DFT results

Formula	Symmetry	Case	Theory	Remark	Result
triclinic Al1 Cd1 Sc1 Se3 Te1	P1, #1	-	r2SCAN meta-GGA	without LO-TO splitting	top zone-centre optical mode 358 cm-1
orthorhombic As1 Be1 Ge1 P1	I2_12_12_1, #24	-	DFT (PBEsol)	without LO-TO splitting	top zone-centre optical mode 583 cm-1
trigonal Cs1 Ga1 H1 P1	P3m1, #156	-	PET-OMat-S (machine-learned potential)	-	formation enthalpy -0.3 eV/atom
trigonal As7 Mo4 P1	P3m1, #156	-	SCAN	doubtful: it includes the strain energy of another functional's geometry	formation enthalpy -0.2 eV/atom
tetragonal In4 Ti1 Zn2 Zr5	I4/mmm, #139	-	DFT (PBEsol)	-	formation enthalpy -0.3 eV/atom
RbNa2CuO2	I4mm	-	DFT (PBEsol)	without LO-TO splitting	top zone-centre optical mode 619 cm-1
rhombohedral La1 Se6 Sr2 Ta1	R-3, #148	-	r²SCAN+D3(BJ)-ATM	-	formation enthalpy -1.7 eV/atom
trigonal Ge2 Se5 Sn4 Te1	P3m1, #156	-	r2SCAN meta-GGA	-	density ρ 5.791 g/cm3; mean NN distance 2.813 angstrom; unit cell dimension a 4.169 angstrom; c lattice constant 21.77 angstrom; ⟨d⟩ from the Ge site to its 6 NNs 2.951 angstrom
Y3AuZn2	P4/mmm	-	MACE-MPA-0 (machine-learned potential)	-	elastic modulus C44 39.17 GPa; Poisson's ratio ν_H in the Hill approximation 0.282; polycrystalline longitudinal elastic wave velocity v_l 3.904 km/s; speed of sound (shear waves, polycrystal) 2.151 km/s; elastic Debye temperature θ_D 250.4 K
tetragonal In3 Zr1	I4/mmm, #139	+2.4% (001) biaxial strain	PET-MAD-S 1.6 (machine-learned potential)	-	energy relative to the unstrained structure 13.34 meV/atom; average in-plane normal stress (+ tensile, − compressive) 3.922 GPa
tetragonal Mg1 Ta2 Ti1	P4/mmm, #123	-	optB88-vdW	-	volume 18 Å³/atom
SnPtS2Se2	C2/m	-	MGGAC	doubtful	electron effective mass 0.49 mₑ
orthorhombic C1 N1 Nb1 Ta1	Imm2, #44	-	r²SCAN+rVV10	doubtful: it includes the strain energy of another functional's geometry	formation enthalpy -0.9 eV/atom
orthorhombic Cs1 Cu1 S1	Cmcm, #63	-	DFT (PBEsol)	-	frequency of the lowest Γ-point optical mode (negative values denote imaginary frequencies) 32.14 cm-1; direction-averaged optical dielectric constant 3.800; directionally averaged long-wavelength refractive index 1.949
triclinic Ag2 Be1 Se1 Sn1 Te3	P1, #1	-	DFT (PBEsol)	-	computed electronic band gap 0.3 eV
trigonal Ba1 O2 S2 Sr1 Zn2	P3m1, #156	-	r2SCAN meta-GGA	-	volume 20 Å³/atom
rhombohedral Cu3 Rh2	R-3m, #166	+1.5% (0001) biaxial strain	r²SCAN+SOC	-	volume 13 Å³/atom
TiNi6Cd	P4/mmm	-	r²SCAN+rVV10	-	volume 12 Å³/atom
tetragonal Ag2 Pt1 Sc1	P4/mmm, #123	P = 10 GPa	HSE06 hybrid DFT	without LO-TO splitting	top zone-centre optical mode 228 cm-1
triclinic C2 Ca1 N2 S1 Se1	P-1, #2	-	r²SCAN+SOC	doubtful: it relaxed to a cell whose proportions differ from the given one's by over 8%	direction-averaged hole mass m_h (harmonic mean) 1.770 mₑ; ΔH_mix relative to CaC2N2S2 (C2/c) and CaC2N2Se2 (C2/c) 2.391 meV/atom
orthorhombic Hf1 Mn3 Ti2 V6	Immm, #71	-2.4% (001) biaxial strain	PET-OMat-S (machine-learned potential)	-	frequency of the lowest Γ-point optical mode (negative values denote imaginary frequencies) 128.3 cm-1
InGa3AsSb3	Pm	-	PET-MAD-S 1.6 (machine-learned potential)	-	formation enthalpy -0.2 eV/atom
trigonal Ag1 Cs1 F6 Pt1	P312, #149	-	rev-vdW-DF2	doubtful	electron effective mass 3.43 mₑ
rhombohedral Al2 Bi3 Ga1 H3 Rb3	R3, #146	uniaxial ε_[1-100] = +3%, ε_⊥ = 0	DSH	-	computed direct band gap 0.822 eV
tetragonal Cu3 Ti1	P4/mmm, #123	-	DFT (PBEsol)	-	elastic modulus C13 145.3 GPa; elastic modulus C33 191.7 GPa; elastic modulus C44 100.2 GPa; direction-averaged ω_p 5.885 eV; free-carrier plasma energy in the ab plane 6.268 eV; Drude plasma energy ħω_p along the c axis 5.032 eV
rhombohedral Ga5 N3 P2	R3m, #160	-	PET-MAD-S 1.6 (machine-learned potential)	-	bulk modulus 127 GPa
monoclinic Mo5 Ta1	P2/m, #10	uniaxially strained by -1% along [100]	CHGNet 0.3.0 (machine-learned potential)	without LO-TO splitting	top zone-centre optical mode 154 cm-1
cubic B1 Hf1 Ru3	Pm-3m, #221	-	SevenNet-l3i5 (machine-learned potential)	without LO-TO splitting	top zone-centre optical mode 590 cm-1
orthorhombic B1 C1 Ru4 Sc2 Si2	Amm2, #38	-	PET-OMat-S (machine-learned potential)	-	volume 14 Å³/atom
orthorhombic indium antimony telluride	Immm, #71	P = 0.5 GPa	DFT (PBEsol)	without LO-TO splitting	top zone-centre optical mode 132 cm-1
trigonal Ca3 S1 Te2	P-3m1, #164	-	PET-OMAD-S (machine-learned potential)	-	Hill-averaged shear modulus G_H 28.66 GPa; Hill Young's modulus E_H 70.72 GPa; elastic modulus C11 77.59 GPa; elastic modulus C12 23.61 GPa; elastic modulus C13 30.09 GPa; elastic modulus C33 75.92 GPa
Ca3PBr3	Pm-3m	-1% uniaxial strain along [001]	HSE06 hybrid DFT	-	computed direct band gap 2.475 eV